Relaxed structures from a DFT study of Al on C's site next to Ge on C's site in C (Fd-3m)

They can include metastable forms, forms that only their symmetry keeps from distorting, and reference structures, such as a clean host or a free molecule. Many lattices were held, and may come from another functional. Learned potentials proposed many of the starting structures, and made any amorphous part.

A supercell with the defect (1 Al, 214 C and 1 Ge atoms, charge +1), relaxed in r2SCAN:
216
Lattice="0 0 10.6793 0 -10.6793 0 10.6793 0 0" pbc="T T T"
C 0.446 -10.226 0.445
C 4.006 -10.233 0.438
C 7.577 -10.24 0.438
C 5.82 -8.494 0.436
C 9.353 -8.453 0.445
C 4.158 -6.755 0.364
C 7.576 -6.683 0.436
C 5.835 -4.895 0.366
C 9.346 -4.894 0.438
C 2.146 -4.74 0.365
C 0.406 -3.08 0.437
C 4.005 -3.065 0.366
C 7.58 -3.113 0.421
C 2.217 -1.324 0.437
C 5.787 -1.319 0.421
C 9.339 -1.323 0.438
C 2.238 -8.443 0.457
C 0.457 -6.662 0.458
C 4.953 -3.947 1.099
C 6.696 -9.366 1.328
C 3.117 -9.347 1.337
C 10.233 -9.345 1.338
C 4.952 -7.626 1.313
C 8.463 -7.572 1.333
C 6.685 -5.795 1.324
C 10.231 -5.782 1.337
C 8.459 -4.004 1.324
C 1.274 -3.947 1.314
C 3.104 -2.215 1.324
C 6.704 -2.195 1.301
C 10.212 -2.203 1.328
C 1.327 -0.436 1.333
C 4.895 -0.44 1.324
C 8.46 -0.439 1.328
C 1.332 -7.567 1.361
Ge 3.274 -5.627 1.492
C 2.218 -10.233 2.225
C 5.789 -10.242 2.22
C 9.344 -10.234 2.225
C 0.436 -8.464 2.233
C 4.007 -8.474 2.226
C 7.587 -8.481 2.225
C 5.835 -6.753 2.224
C 9.346 -6.681 2.225
C 0.426 -4.893 2.226
C 7.577 -4.909 2.21
C 2.147 -3.064 2.226
C 5.838 -3.061 2.157
C 9.337 -3.111 2.22
C 0.419 -1.312 2.225
C 3.99 -1.322 2.21
C 7.575 -1.324 2.216
C 2.146 -6.754 2.379
Al 4.571 -4.328 2.791
C 1.326 -9.355 3.125
C 4.897 -9.358 3.117
C 8.461 -9.358 3.115
C 6.711 -7.611 3.114
C 10.224 -7.573 3.125
C 8.459 -5.795 3.115
C 6.711 -4.019 3.1
C 10.221 -4.002 3.117
C 1.289 -2.188 3.114
C 4.88 -2.188 3.101
C 8.451 -2.223 3.109
C 3.104 -0.44 3.116
C 6.676 -0.448 3.109
C 10.221 -0.438 3.115
C 3.094 -7.626 3.173
C 4.953 -6.02 3.172
C 1.274 -5.805 3.172
C 2.881 -3.944 3.175
C 0.434 -10.236 4.01
C 4 -10.242 4.008
C 7.565 -10.243 4.004
C 2.217 -8.494 4.04
C 5.792 -8.479 4.011
C 9.342 -8.466 4.01
C 0.406 -6.682 4.04
C 7.58 -6.698 4.006
C 9.337 -4.899 4.008
C 0.421 -3.108 4.011
C 7.565 -3.115 4.004
C 2.201 -1.319 4.007
C 5.784 -1.334 4.004
C 9.336 -1.334 4.004
C 4.005 -6.753 4.054
C 5.838 -4.962 4.058
C 2.147 -4.893 4.055
C 3.935 -3.06 4.059
C 3.108 -9.366 4.916
C 6.677 -9.359 4.897
C 10.231 -9.348 4.901
C 1.323 -7.576 4.913
C 4.894 -7.611 4.931
C 8.459 -7.577 4.902
C 3.104 -5.795 4.905
C 6.704 -5.818 4.925
C 10.212 -5.791 4.916
C 1.289 -4.005 4.931
C 4.88 -4.018 4.931
C 8.451 -4.01 4.896
C 3.081 -2.193 4.926
C 6.668 -2.231 4.888
C 10.219 -2.222 4.897
C 1.321 -0.44 4.902
C 4.889 -0.448 4.896
C 8.45 -0.449 4.894
C 2.219 -10.24 5.797
C 5.785 -10.243 5.785
C 9.341 -10.238 5.786
C 0.44 -8.459 5.797
C 4.005 -8.481 5.807
C 7.566 -8.465 5.786
C 2.217 -6.683 5.795
C 5.787 -6.698 5.8
C 9.339 -6.681 5.796
C 0.419 -4.894 5.807
C 3.99 -4.909 5.797
C 7.576 -4.903 5.795
C 2.201 -3.112 5.801
C 5.784 -3.115 5.785
C 9.336 -3.115 5.785
C 0.434 -1.333 5.786
C 3.995 -1.323 5.796
C 7.561 -1.338 5.781
C 4.895 -9.358 6.681
C 1.331 -9.344 6.684
C 8.456 -9.349 6.676
C 3.113 -7.572 6.683
C 6.682 -7.578 6.679
C 10.234 -7.568 6.684
C 1.327 -5.786 6.683
C 4.895 -5.795 6.679
C 8.461 -5.791 6.681
C 3.104 -4.003 6.679
C 6.676 -4.01 6.671
C 10.221 -4.004 6.681
C 1.321 -2.217 6.68
C 4.889 -2.223 6.672
C 8.45 -2.226 6.67
C 3.108 -0.438 6.681
C 6.674 -0.449 6.67
C 10.23 -0.443 6.676
C 0.443 -10.231 7.568
C 4.005 -10.234 7.564
C 7.566 -10.238 7.561
C 2.225 -8.453 7.573
C 5.79 -8.466 7.562
C 9.348 -8.457 7.568
C 0.446 -6.675 7.573
C 4.006 -6.681 7.565
C 7.577 -6.681 7.559
C 2.218 -4.894 7.565
C 5.789 -4.899 7.557
C 9.344 -4.894 7.564
C 0.434 -3.109 7.562
C 4 -3.111 7.557
C 7.565 -3.115 7.556
C 2.219 -1.323 7.559
C 5.785 -1.334 7.556
C 9.341 -1.333 7.561
C 4.905 -7.573 8.443
C 6.696 -5.791 8.432
C 1.326 -3.994 8.443
C 4.897 -4.002 8.441
C 8.461 -4.004 8.441
C 3.108 -2.203 8.432
C 6.677 -2.222 8.44
C 4.895 -0.438 8.441
C 8.456 -0.443 8.45
C 3.118 -9.345 8.453
C 6.681 -9.348 8.451
C 10.238 -9.341 8.458
C 1.341 -7.559 8.466
C 8.464 -7.568 8.454
C 3.117 -5.782 8.451
C 10.233 -5.781 8.453
C 10.231 -2.218 8.451
C 1.331 -0.435 8.455
C 2.225 -10.225 9.345
C 5.79 -10.237 9.333
C 9.348 -10.231 9.342
C 4.013 -8.465 9.334
C 7.577 -8.46 9.339
C 5.82 -6.683 9.305
C 9.353 -6.675 9.345
C 0.436 -4.886 9.334
C 4.007 -4.893 9.324
C 7.587 -4.895 9.318
C 2.217 -3.079 9.305
C 5.792 -3.108 9.32
C 9.342 -3.109 9.333
C 0.44 -1.322 9.339
C 4.005 -1.312 9.318
C 7.567 -1.333 9.334
C 0.452 -8.448 9.351
C 2.238 -6.662 9.355
C 4.905 -9.355 10.225
C 1.341 -9.333 10.24
C 8.464 -9.344 10.231
C 3.141 -7.568 10.23
C 6.693 -7.576 10.223
C 10.246 -7.559 10.24
C 1.332 -5.758 10.231
C 4.952 -5.806 10.173
C 8.463 -5.786 10.226
C 6.711 -4.006 10.188
C 10.224 -3.994 10.226
C 3.094 -3.946 10.173
C 1.323 -2.206 10.223
C 4.894 -2.188 10.188
C 8.459 -2.217 10.221
C 3.113 -0.436 10.227
C 6.682 -0.44 10.221
C 10.234 -0.435 10.231
